| formula | space group | case | theory | result |
|---|---|---|---|---|
| ScNbO4 | I41/a | (110) surface | r2SCAN | valence band maximum below the vacuum level 7.54 eV |
| ScHfB₄ | C2/m | - | phonons alone in r²SCAN, at 300 K | r2SCAN electron mean free path at 300 K 17.4 nm |
| ScMgRuSb | F4̄3m | - | r2SCAN | ΔE_f -0.26 eV per atom |
| Cd₃Sb₂O₈ | I4₁/a | temperature: 300 | Boltzmann equation in PET-MAD, on a structure that the potential relaxed and DFT didn't | κ_C/(κ_P + κ_C) at 300 K (phonon BTE, ML potential) 35.96 %; Γ_4ph/Γ_total of heat-carrying modes (300 K, BTE, ML potential) 12.9 %; phonon mean free path at 50% cumulative lattice thermal conductivity at 300 K (BTE, machine-learning potential) 24.2 nm; BTE-calculated a-axis lattice thermal conductivity κ_L at T = 300 K using a machine learning potential (MLP) 1.52 W/mK; MLIP-based phonon thermal conductivity in the b direction at 300 K from Boltzmann transport theory 1.52 W/mK; MLIP-based BTE lattice thermal conductivity along c at 300 K 1.56 W/mK |
| Pd₂Ga₂Al | P3̄m1 | - | r2SCAN | ρ_calc 7.86 g/cm3; energy relative to the most stable decomposition products 11 meV atom⁻¹; cohesive energy per atom 4.13 eV per atom; electronic density of states at the Fermi level N(E_F) 0.23 per eV per atom |
| TiTaO3N | P21 | - | r²SCANh | high-frequency relative permittivity 6.77; lowest optical phonon frequency ω_opt(Γ) 121 cm-1; highest Γ-point phonon frequency including LO–TO splitting 982 cm-1 |
| Er2Hg3Ga | P3m1 | (01-12) surface | r2SCAN | surface energy 1.00 J m-2 |
| TiSnF₆ | C2 | - | PBEsol | computed minimum direct energy gap 2.88 eV |